Calculated properties

Within ωB97M-V/C-PCM//B3LYP-D4, the In–O bond-breaking reaction between the In silicate model cluster [In(OH)₃-OSi(OH)₃]⁻ and HF₂⁻ in aqueous medium (3 additional explicit water molecules, 1 M etchant, pathway in which the metal first binds the incoming group) (remark: this method missed its lab check; the change with temperature is unreliable; continuum solvation is poor at so high a charge; the metal has fewer neighbors than in many solids, so may react far more easily than its film; the metal may hold too few waters; ωB97M-V's barriers on metals are below measured ones; forms with a further bridge, which can be much lower, were left out) is found to have a log10 of the per-bond transition state theory rate in s⁻¹ at 80 °C in 1 M etchant of 9.3. the aqueous-phase oxidation of SiH₂(OH)-Si(OH)₃ (a model cluster for silicon) by HO₂⁻ at the Si-Si bond (microsolvated by 3 additional H2O, c(etchant) = 1 mol/L, oxidation in multiple steps) was studied in DLPNO-CCSD(T)/CBS//B3LYP-D4 plus ωB97M-V/SMD solvation (remark: this method missed its lab check; the change with temperature is unreliable), where its log10 of the per-bond transition state theory rate in s⁻¹ at 80 °C in 1 M etchant equals 8.1. the aqueous cleavage of the Sn-O bond of Sn(OH)3-OGa(OH)2(H2O) (a cluster model of an oxide of In, Ga, Zn or Sn, such as IGZO or ITO) by oxalic acid (3 further explicit waters, etchant at 1 mol/L, a path on which the metal first binds the new group) was studied in ωB97M-V/C-PCM//B3LYP-D4 (remark: this method missed its lab check; the change with temperature is unreliable; the metal has fewer neighbors than in many solids, so may react far more easily than its film; the metal may hold too few waters; ωB97M-V's barriers on metals are below measured ones; forms with a further bridge, which can be much lower, were left out), where its log10 of the per-bond transition state theory rate in s⁻¹ at 80 °C in 1 M etchant equals 3.4. H₃PO₄-promoted Si–N hydrolysis of the silicon nitride model cluster SiF₃-NHSiH₃ in water (microsolvated by 3 extra waters, 1 mol/L etchant, associative route) was studied in DLPNO-CCSD(T)/CBS//B3LYP-D4 plus ωB97M-V/SMD solvation (remark: this method missed its lab check; the change with temperature is unreliable; ωB97M-V's Si-N barriers are far below those from measured etch rates), where its log10 of the per-bond transition state theory rate in s⁻¹ at 80 °C in 1 M etchant equals 2.7 and its log10 of the per-bond transition state theory rate in s⁻¹ at 160 °C in 1 M etchant equals 2.5. Within LC-ωPBE-D3(BJ)/SMD//B3LYP-D4, the aqueous cleavage of the Si-O bond of Si(OH)-O at a corner of the cube Si8O12, whose other corners bear H (a cluster model of SiO2) by HF with H3O⁺ (3 further explicit waters, etchant at 1 mol/L, its parts already together, associative path) (remark: this method missed its lab check; the change with temperature is unreliable) is found to have a log₁₀(k_TST/s⁻¹) per bond (80 °C, [preassociated etchant] = 1 M) of -1.4. Within ωB97M-V/C-PCM//B3LYP-D4, cleavage of the Si–O bond in Si(CH₃)₃-OSiH₃, a molecular model of low-k organosilicate glass, by aqueous H₃PO₄ + H₃O⁺ (with 3 extra waters treated explicitly, 1 mol L⁻¹ preassembled etchant, direct pathway involving no adduct) (remark: this method missed its lab check; the change with temperature is unreliable) is found to have a log₁₀(k_TST/s⁻¹) per bond (80 °C, [preassociated etchant] = 1 M) of -1.3 and a log₁₀(k_TST/s⁻¹) per bond (160 °C, [preassociated etchant] = 1 M) of -0.4. Within PBE0-D3(BJ)/SMD//B3LYP-D4, the aqueous GeH(GeH₃)₂–H + F⁻ reaction (Ge–H scission, cluster model of germanium) (no further explicit waters, etchant at 1 mol/L, direct path with no adduct) (remark: this method missed its lab check; the change with temperature is unreliable; rough, as its top isn't a saddle; with so few waters the separated reactants lie too high, so the etchant seems too reactive; ωB97M-V's barriers for Ge and SiGe are far above those from measured etch rates) is found to have a log10 of the per-bond transition state theory rate in s⁻¹ at 80 °C in 1 M etchant of -5.5. the aqueous cleavage of the In-O bond of In(OH)2(H2O)-OGa(OH)2(H2O) (a cluster model of an oxide of In, Ga, Zn or Sn, such as IGZO or ITO) by H2O2 (keeping its O-O bond) (3 additional explicit water molecules, 1 M etchant, pathway in which the metal first binds the incoming group) was studied in PBE0-D3(BJ)/SMD//B3LYP-D4 (remark: this method missed its lab check; the change with temperature is unreliable; the metal has fewer neighbors than in many solids, so may react far more easily than its film; the metal may hold too few waters; ωB97M-V's barriers on metals are below measured ones; forms with a further bridge, which can be much lower, were left out), where its log10 of the per-bond transition state theory rate in s⁻¹ at 80 °C in 1 M etchant equals 6.8. the aqueous cleavage of the Ge-Si bond of Ge(OSiH3)2(SiH3)-SiH3 (a cluster model of SiGe under its native oxide) by HF (microsolvated by 3 extra waters, 1 mol/L etchant, associative route) was studied in ωB97M-V/C-PCM//B3LYP-D4 (remark: this method missed its lab check; the change with temperature is unreliable; ωB97M-V's barriers for Ge and SiGe are far above those from measured etch rates), where its log10 of the per-bond transition state theory rate in s⁻¹ at 80 °C in 1 M etchant equals -13.9. the aqueous cleavage of the Si-Cl bond of Si(SiH3)3-Cl (a cluster model of silicon after a halogen's etch) by HF2⁻ (3 further explicit waters, etchant at 1 mol/L, direct path with no adduct) was studied in PBE0-D3(BJ)/SMD//B3LYP-D4 (remark: this method missed its lab check; the change with temperature is unreliable; rough, as its top isn't a saddle), where its log10 of the per-bond transition state theory rate in s⁻¹ at 80 °C in 1 M etchant equals 2.5. the aqueous reaction SiF₃-NHSiH₃ + HF + H₃O⁺ (Si–N cleavage, silicon nitride cluster model) (explicit solvation by 3 extra waters, 1 molar etchant in preassociated form, associative channel) was studied in ωB97M-V/C-PCM//B3LYP-D4 (remark: this method missed its lab check; the change with temperature is unreliable; rough, as its top isn't a saddle; ωB97M-V's Si-N barriers are far below those from measured etch rates), where its log₁₀(k_TST/s⁻¹) per bond (80 °C, [preassociated etchant] = 1 M) equals 3.6. the aqueous oxidation of the Si-H bond of Si(OSiH3)(SiH3)2-H (a cluster model of silicon's native oxide) by H2O2 (microsolvated by 3 additional H2O, c(etchant) = 1 mol/L, oxidation in multiple steps) was studied in PBE0-D3(BJ)/SMD//B3LYP-D4 (remark: this method missed its lab check; the change with temperature is unreliable), where its log10 of the per-bond transition state theory rate in s⁻¹ at 80 °C in 1 M etchant equals -5.0. Within ωB97M-V/C-PCM//B3LYP-D4, the aqueous cleavage of the Si-N bond of Si(NH2)3-NH2 (a cluster model of silicon nitride) by HO2⁻ (keeping its O-O bond) (microsolvated by 3 extra waters, 1 mol/L etchant, associative route) (remark: this method missed its lab check; the change with temperature is unreliable; ωB97M-V's Si-N barriers are far below those from measured etch rates) is found to have a log10 of the per-bond transition state theory rate in s⁻¹ at 80 °C in 1 M etchant of 2.1. Within r²SCAN-D4/SMD//B3LYP-D4, H₃O⁺-assisted cleavage of the Si–O bond by HF in water for the Si(OH)F₂-OSi(OH)₃ cluster model of SiO₂ (explicit solvation by 3 extra waters, 1 molar etchant in preassociated form, associative channel) (remark: this method missed its lab check; the change with temperature is unreliable) is found to have a log₁₀(k_TST/s⁻¹) per bond (80 °C, [preassociated etchant] = 1 M) of 5.6. the aqueous cleavage of the Ga-O bond of Ga(OH)2(H2O)-OSn(OH)3 (a cluster model of an oxide of In, Ga, Zn or Sn, such as IGZO or ITO) by oxalic acid (3 additional explicit water molecules, 1 M etchant, pathway in which the metal first binds the incoming group) was studied in r²SCAN-D4/SMD//B3LYP-D4 (remark: this method missed its lab check; the change with temperature is unreliable; the metal has fewer neighbors than in many solids, so may react far more easily than its film; the metal may hold too few waters; ωB97M-V's barriers on metals are below measured ones; forms with a further bridge, which can be much lower, were left out), where its log10 of the per-bond transition state theory rate in s⁻¹ at 80 °C in 1 M etchant equals 3.2. Within LC-ωPBE-D3(BJ)/SMD//B3LYP-D4, the aqueous cleavage of the Si-C bond of Si(CH3)2(OH)-CH3 (a cluster model of a low-k organosilicate) by acid hydrolysis with H3O⁺ (3 further explicit waters, etchant at 1 mol/L, dissociative path) (remark: this method missed its lab check; the change with temperature is unreliable; probably too high, as the hydronium must stay beside the bond) is found to have a log10 of the per-bond transition state theory rate in s⁻¹ at 80 °C in 1 M etchant of -12.4 and a log10 of the per-bond transition state theory rate in s⁻¹ at 160 °C in 1 M etchant of -9.4. Within DLPNO-CCSD(T)/CBS//B3LYP-D4 plus ωB97M-V/SMD solvation, Si–Cl bond cleavage by F⁻ in Si(SiH₃)₃–Cl (a cluster model of halogen-etched silicon) in aqueous solution (no further explicit waters, etchant at 1 mol/L, direct path with no adduct) (remark: this method missed its lab check; the change with temperature is unreliable; rough, as its top isn't a saddle; with so few waters the separated reactants lie too high, so the etchant seems too reactive) is found to have a log10 of the per-bond transition state theory rate in s⁻¹ at 80 °C in 1 M etchant of 8.9. Within r²SCAN-D4/SMD//B3LYP-D4, the aqueous-phase reaction of HF₂⁻ with SiH₂(OH)-SiF₃ (Si cluster model) that breaks the Si-Si bond (microsolvated by 3 extra waters, 1 mol/L etchant, associative route) (remark: this method missed its lab check; the change with temperature is unreliable) is found to have a log10 of the per-bond transition state theory rate in s⁻¹ at 80 °C in 1 M etchant of 7.4. Within LC-ωPBE-D3(BJ)/SMD//B3LYP-D4, Ge–Si bond oxidation by peracetic acid in water (Ge(GeH₃)(SiH₃)(OH)–SiH₃ cluster model of SiGe) (microsolvated by 3 additional H2O, c(etchant) = 1 mol/L, oxidation in multiple steps) (remark: this method missed its lab check; the change with temperature is unreliable; ωB97M-V's barriers for Ge and SiGe are far above those from measured etch rates) is found to have a log10 of the per-bond transition state theory rate in s⁻¹ at 80 °C in 1 M etchant of -1.9. Within PBE0-D3(BJ)/SMD//B3LYP-D4, the aqueous cleavage of the Si-F bond of SiH(SiH3)2-F (a cluster model of silicon after a halogen's etch) by water (helped by HF) (3 further explicit waters, etchant at 1 mol/L, direct path with no adduct) (remark: this method missed its lab check; the change with temperature is unreliable) is found to have a log10 of the per-bond transition state theory rate in s⁻¹ at 80 °C in 1 M etchant of 1.4. the aqueous cleavage of the Si-O bond of Si(CH3)2-O in the ring Si(CH3)2O(SiH2O)2 (a cluster model of a low-k organosilicate) by acid hydrolysis with H3O⁺ (direct reaction in 1 M etchant without forming an adduct, 3 extra explicit solvent waters) was studied in PBE0-D3(BJ)/SMD//B3LYP-D4 (remark: this method missed its lab check; the change with temperature is unreliable; probably too high, as the hydronium must stay beside the bond), where its log10 of the per-bond transition state theory rate in s⁻¹ at 80 °C in 1 M etchant equals -3.9 and its log10 of the per-bond transition state theory rate in s⁻¹ at 160 °C in 1 M etchant equals -2.6. Within ωB97M-V/C-PCM//B3LYP-D4, the aqueous cleavage of the Ge-Si bond of Ge(SiH3)(OH)2-SiH3 (a cluster model of SiGe) by HF2⁻ (4 further explicit waters, etchant at 1 mol/L, direct path with no adduct) (remark: this method missed its lab check; the change with temperature is unreliable; ωB97M-V's barriers for Ge and SiGe are far above those from measured etch rates) is found to have a log10 of the per-bond transition state theory rate in s⁻¹ at 80 °C in 1 M etchant of -8.5. Within DLPNO-CCSD(T)/CBS//B3LYP-D4 plus ωB97M-V/SMD solvation, the aqueous cleavage of the B-N bond of B(OH)2-NHB(NH2)2 (a cluster model of boron nitride) by F⁻ (3 further explicit waters, etchant at 1 mol/L, associative path) (remark: this method missed its lab check; the change with temperature is unreliable) is found to have a log10 of the per-bond transition state theory rate in s⁻¹ at 80 °C in 1 M etchant of -0.8. the aqueous cleavage of the Si-Si bond of SiH(GeH3)(SiH3)-SiH3 (a cluster model of SiGe) by F⁻ (3 further explicit waters, etchant at 1 mol/L, associative path) was studied in PBE0-D3(BJ)/SMD//B3LYP-D4 (remark: this method missed its lab check; the change with temperature is unreliable), where its log10 of the per-bond transition state theory rate in s⁻¹ at 80 °C in 1 M etchant equals -6.6. the reaction of H₂SO₄ with Sn(OH)₃–OSn(OH)₃ (model compound for SnO₂) that cleaves the Sn–O linkage in aqueous solution (via initial addition of the incoming ligand to the metal, 1 M etchant as a preformed complex, 3 added explicit waters) was studied in PBE0-D3(BJ)/SMD//B3LYP-D4 (remark: this method missed its lab check; the change with temperature is unreliable; the metal has fewer neighbors than in many solids, so may react far more easily than its film; the metal may hold too few waters; ωB97M-V's barriers on metals are below measured ones; forms with a further bridge, which can be much lower, were left out), where its log₁₀(k_TST/s⁻¹) per bond (80 °C, [preassociated etchant] = 1 M) equals 5.8 and its log₁₀(k_TST/s⁻¹) per bond (160 °C, [preassociated etchant] = 1 M) equals 7.2. the oxidative attack of H₂O₂ on the Si–Si bond of SiHF₂–SiH₃ (a cluster representing silicon) in water (microsolvated by 3 additional H2O, c(etchant) = 1 mol/L, oxidation in multiple steps) was studied in r²SCAN-D4/SMD//B3LYP-D4 (remark: this method missed its lab check; the change with temperature is unreliable), where its log10 of the per-bond transition state theory rate in s⁻¹ at 80 °C in 1 M etchant equals 8.1. Within r²SCAN-D4/SMD//B3LYP-D4, Si–H oxidation in SiH(SiH₃)₂–H (Si cluster model) by HOCl(aq) (3 additional explicit water molecules, 1 M etchant, single-step oxidation) (remark: this method missed its lab check; the change with temperature is unreliable; B3LYP-D4 and ωB97M-V disagree, so the saddle may be misplaced) is found to have a log10 of the per-bond transition state theory rate in s⁻¹ at 80 °C in 1 M etchant of -1.1. the aqueous cleavage of the P-O bond of [PH(O)2-OCH2CH3]⁻ by OH⁻ (3 further explicit waters, etchant at 1 mol/L, associative path) was studied in DLPNO-CCSD(T)/CBS//B3LYP-D4 plus ωB97M-V/SMD solvation (remark: this method missed its lab check; the change with temperature is unreliable; continuum solvation is poor at so high a charge), where its log10 of the per-bond transition state theory rate in s⁻¹ at 80 °C in 1 M etchant equals -7.3. Within PBE0-D3(BJ)/SMD//B3LYP-D4, the aqueous cleavage of the Si-O bond of Si(OH)3-OHf(OH)3 (a cluster model of a silicate of Hf) by acid hydrolysis with H3O⁺ (3 further explicit waters, etchant at 1 mol/L, associative path) (remark: this method missed its lab check; the change with temperature is unreliable; the metal has fewer neighbors than in many solids, so may react far more easily than its film; the metal may hold too few waters; forms with a further bridge, which can be much lower, were left out) is found to have a log10 of the per-bond transition state theory rate in s⁻¹ at 80 °C in 1 M etchant of 1.4 and a log10 of the per-bond transition state theory rate in s⁻¹ at 160 °C in 1 M etchant of 3.4. the cleavage of the Ge–Si bond by aqueous HF₂⁻ in the GeHF₂-SiH₃ cluster model of SiGe (microsolvated by 3 extra waters, 1 mol/L etchant, associative route) was studied in LC-ωPBE-D3(BJ)/SMD//B3LYP-D4 (remark: this method missed its lab check; the change with temperature is unreliable; B3LYP-D4 and ωB97M-V disagree, so the saddle may be misplaced; ωB97M-V's barriers for Ge and SiGe are far above those from measured etch rates), where its log10 of the per-bond transition state theory rate in s⁻¹ at 80 °C in 1 M etchant equals -13.4. Within LC-ωPBE-D3(BJ)/SMD//B3LYP-D4, the scission by HF(aq) with HCl(aq) of the Si–N bond in the Si(OH)₃-NH₂ cluster model of SiN_x (explicit solvation by 3 extra waters, 1 molar etchant in preassociated form, associative channel) (remark: this method missed its lab check; the change with temperature is unreliable; ωB97M-V's Si-N barriers are far below those from measured etch rates) is found to have a log₁₀(k_TST/s⁻¹) per bond (80 °C, [preassociated etchant] = 1 M) of 9.2. Within ωB97M-V/C-PCM//B3LYP-D4, the cleavage of the Ga–O bond by aqueous H₂PO₄⁻ in the Ga(OH)₂(H₂O)-OGa(OH)₂(H₂O) cluster model of Ga₂O₃ (3 additional explicit water molecules, 1 M etchant, pathway in which the metal first binds the incoming group) (remark: this method missed its lab check; the change with temperature is unreliable; the metal has fewer neighbors than in many solids, so may react far more easily than its film; the metal may hold too few waters; ωB97M-V's barriers on metals are below measured ones; forms with a further bridge, which can be much lower, were left out) is found to have a log10 of the per-bond transition state theory rate in s⁻¹ at 80 °C in 1 M etchant of 9.4 and a log10 of the per-bond transition state theory rate in s⁻¹ at 160 °C in 1 M etchant of 10.0.